DFT results

When an O vacancy near the interface of Al2O3 on Ge(001) (3.5 Å into the amorphous Al2O3 from interface 1, the upper (001) face of Ge against Al2O3, at a site bonded to 3 Al) is calculated with TASK (remark: one site in one model; shallow levels aren't counted; includes a wider rearrangement of the stack; a lower structure may be missing), the stable charge across the gap of Ge is 2 e.
When a Si dangling bond (backed by two O and one Ge) with P in place of the Si near the interface of SiO2 on Ge(001) (1.1 Å into the amorphous SiO2 from interface 2) is calculated with HSE06 (remark: one site in one model; shallow levels aren't counted), the stable charge across the gap of Ge is 0.00 e.
When a Ge dangling bond (backed by three O) with added H near the interface of nitrided GeO2 on Ge(001) (5.1 Å into the amorphous GeO2 from interface 1) is calculated with HSE06 (remark: one site in one model; shallow levels aren't counted; a lower structure may be missing), the stable charge across the gap of Ge is 0.00 e.
We ran HSE06 on missing O atom near the interface of a HfO2 film on Ge(001) (5.8 Å deep in a-HfO2 on the lower Ge(001) face, interface 2, 4 Hf neighbours) (remark: one site in one model; shallow levels aren't counted; includes a wider rearrangement of the stack; a lower structure may be missing) and found that its stable charge across the gap of Ge is 2 e.